When NbSiB (Cmcm) (spin-orbit: if heavy) is calculated with DFT-r2SCAN, the lowest principal value of ρ_e-ph at 300 K from r2SCAN with any correction for spin-orbit interaction is 7.05 uOhm cm, the resistivity along the most resistive direction divided by that along the least resistive (r²SCAN, any spin-orbit correction included) is 2.01, the electrical resistivity due to phonon scattering at 77 K in the Ziman approximation, using r2SCAN with any correction for spin-orbit interaction is 0.56 uOhm cm, the temperature coefficient of the phonon-limited resistivity at 300 K (r2SCAN, with any spin-orbit correction) is 0.466 % per K, the Drude relaxation time at 300 K (r2SCAN, with any spin-orbit correction) is 35.1 fs and the unscreened free-carrier plasma energy (r2SCAN meta-GGA, any SOC correction included) is 3.82 eV.
When Y2WO6 (P2/c) is calculated with DFT-HSE06, the ΔE_f is -3.13 eV/atom. When it is measured, the formation enthalpy is -2929 kJ/mol.